Calculated properties

formula	symmetry	method	result
full-Heusler LiRh2Si	-	r2SCAN	volumetric mass density 8.45 g cm⁻³; E_hull (compound itself excluded from the hull) -170 meV atom⁻¹; cohesive energy (E_coh) 5.16 eV per atom; N(EF) 0.23 per eV per atom
NaMnSn2S6	P312, #149	PBE	maximum on-site magnetic moment 2.18 μB; μ_0M_s 0.00 T; magnitude of the spin polarisation of the Fermi-level density of states 0.0 %; magnetic energy difference ΔE = E_other − EFM (lowest-energy other order) 0.0 meV per magnetic atom
RbKNaAs	F-43m, #216	r2SCAN	formation enthalpy -0.44 eV per atom
Cu3FeSnS5	Cm, #8	r2SCAN	maximum on-site magnetic moment 3.39 μB; μ_0M_s 0.00 T; magnetic energy difference ΔE = E_other − EFM (lowest-energy other order) -195 meV per magnetic atom
KSc(C2O4)2·2H2O	P6222, #180	r2SCAN+rVV10	mean atomic volume 12.8 Å^3/atom
Co5Pt	R32, #155	r2SCAN	maximum on-site magnetic moment 2.00 μB; μ_0M_s 1.60 T; magnitude of the spin polarisation of the Fermi-level density of states 63 %; magnetic energy difference ΔE = E_other − EFM (lowest-energy other order) 155 meV per magnetic atom
BaSr3SiI4	C2/m, #12	r2SCAN	mean atomic volume 43.9 Å^3/atom
BeCr2O4	Fd-3m, #227	r2SCAN+U	bulk modulus 212 GPa
RbTe6	Cmmm	r2SCAN+rVV10	volumetric mass density 5.50 g cm⁻³; E_hull (compound itself excluded from the hull) 86 meV atom⁻¹; cohesive energy (E_coh) 2.50 eV per atom; N(EF) 0.17 per eV per atom
TlAlTe2	P21/c, #14	r2SCAN+rVV10	formation enthalpy -0.50 eV per atom
LaCuSn2	P4/nmm, #129	r2SCAN	total magnetic moment per atom 0.00 μB per atom
Hf5Ga4Pb	Cmcm, #63	r2SCAN	mean atomic volume 19.5 Å^3/atom
Mn3Ni4Be2Tl	I4/mmm, #139	r2SCAN+rVV10	volumetric mass density 8.16 g cm⁻³; cohesive energy (E_coh) 4.23 eV per atom; N(EF) 0.258 per eV per atom
Ca2CrVO6	P21/c	r2SCAN+U	total magnetic moment per atom 0.00 μB per atom
Tl3TaS4	I-43m, #217	rev-vdW-DF2	total magnetic moment per atom 0.00 μB per atom
LaCuMgSe3	Cmcm, #63	HSEsol	total magnetic moment per atom 0.00 μB per atom